DFT results

Compound  Space group  System  Method  Remark  Result  experiment
PtIrCo  P3m1  -  DFT-LDA  not the ground state  formation energy 0.04 eV per atom  -
half-Heusler GePtTi  F-43m, #216  -  GW (G0W0@PBE)  -  theoretical VBM–CBM gap 1.31 eV  -
N2SrZn2  P-3m1, #164  -  DFT (PBE)  -  crystal density 5.940 g/cm³; average nearest-neighbor distance ⟨d_NN⟩ 2.251 Å; a 3.563 Å; c 6.266 Å; average distance between Zn and its 4 nearest neighbours 2.164 Å  -
GeI2LaLu  -  freestanding sheet, two layers, turned 180°, I over Lu  PBEsol+D3(BJ)  doubtful: the smearing may have much effect on the result  E_vac − E_VBM 4.44 eV  -
BiSbSe3  -  sheet  PBE+D4  doubtful  E_vac − E_CBM 4.89 eV  -
ordered Mo0.5W0.5GeSi  Amm2, #38  1 + 1 superlattice  PET-OMat-S (machine-learned potential)  -  volume 14.5 A^3/atom  -
Pt (platinum)  -  -  DFT (PBE)  -  direction-averaged ω_p 8.482 eV; product of resistivity and electron mean free path, averaged over directions 3.591 10⁻¹⁶ Ω m²  plasma energy = 6.6 eV (300 K, infrared Drude fit)
InAlO3  P63/mmc  -  DFT (PBEsol)  -  volume 10.9 A^3/atom  -
ZrTi  P-6m2  3 + 3 superlattice  AM05  -  electronic DOS in a window of about ±0.4 eV centered on the Fermi energy 1.193 states/eV per atom  -
ordered NiSi0.25Ge0.75  Pm, #6  -  DFT (PBE)  -  average distance between Ni and its 10 nearest neighbours 2.565 Å  -
ordered SnPbS0.5Se1.5  Pm, #6  4 + 4 superlattice  rev-vdW-DF2  -  average distance between Sn and its 3 nearest neighbours 2.814 Å; average distance between Pb and its 3 nearest neighbours 2.976 Å  -
GaSe  -  sheet, two layers, turned 180°, Se over Ga  DFT-LDA  -  E_vac − E_CBM 4.37 eV  -
Pb3CdSe4  C2/m  -  DFT (r2SCAN)  -  average distance between Se and its 6 nearest neighbours 3.033 Å  -
ordered Mg0.25Zn0.25Cd0.5O  P-4m2, #115  1 + 1 superlattice  WC  -  effective mass of electrons 0.12 mₑ  -
BP (boron phosphide)  -  freestanding sheet, two layers, turned 180°, B over B  hybrid DFT (HSE06)  -  E_vac − E_CBM 4.61 eV  -
InGaAl2N4  Pm  2 + 2 superlattice  DFT (PBEsol)  -  average distance between Ga and its 4 nearest neighbours 1.984 Å; average distance between In and its 4 nearest neighbours 2.118 Å  -
Bi2STe2  -  freestanding sheet, two layers, parallel, Te over S  RPBE+D3  -  E_vac − E_VBM 5.19 eV  -
PrSbTe  P4/nmm, #129  -  DFT (PBEsol)  -  formation energy -1.17 eV per atom  -
N2NbTi  P-3m1, #164  -  PW91  -  volume 10.4 A^3/atom  -
ordered AlAs0.5P0.5  R3m, #160  1 + 1 superlattice  DFT (PBEsol)  -  effective mass of electrons 0.31 mₑ  -
Al2As2BiIn2Sb  Pmm2, #25  1 + 1 superlattice  PET-OMAD-S (machine-learned potential)  -  formation energy -0.12 eV per atom  -
Al2As2Sc2TaV  Pm, #6  2 + 2 superlattice  DFT (PBE)  -  formation energy -0.43 eV per atom  -
C2NiY  Amm2, #38  -  PET-OMat-S (machine-learned potential)  -  formation energy -0.39 eV per atom  -
ordered W0.5Mo0.5SeTe  P3m1, #156  -  DFT (PBE)  -  theoretical VBM–CBM gap 0.68 eV  -
tetragonal barium peroxide  I4/mmm, #139  -  PBE+D3  -  theoretical VBM–CBM gap 2.37 eV  -
O3PV  -  freestanding sheet, two layers, turned 180°, O over O  r²SCAN+rVV10  doubtful: the cells may be in different spin or electronic states, so their differences needn't come from the stated change  E_vac − E_VBM 5.06 eV  -
SnS2 (tin disulfide)  -  freestanding sheet, two layers, parallel, S over a deeper S  hybrid DFT (HSE06)  -  theoretical direct band gap 2.593 eV  -
FeGaO6Sb2  R3, #146  -  MACE-MPA-0 (machine-learned potential)  not the ground state  C11 158.2 GPa; C12 76.28 GPa; C13 0.79 GPa; C33 104.2 GPa; C44 1.80 GPa  -
WS2 (tungsten disulfide)  -  freestanding sheet  PBE+D3(BJ)  -  E_vac − E_CBM 3.72 eV  -
W (tungsten)  -  -  PBE+SOC  -  electronic DOS in a window of about ±0.4 eV centered on the Fermi energy 0.442 states/eV per atom  -
ordered Hf1.5Zr0.5SiN  Pm, #6  -  PET-MAD-S 1.6 (machine-learned potential)  -  formation energy -1.19 eV per atom  -
B2InO6Sc  R32, #155  2 + 2 superlattice  DFT (PBEsol)  -  crystal density 4.498 g/cm³; average nearest-neighbor distance ⟨d_NN⟩ 1.534 Å; a 4.812 Å; c 30.65 Å; average distance between Sc and its 6 nearest neighbours 2.121 Å; average distance between In and its 6 nearest neighbours 2.172 Å  -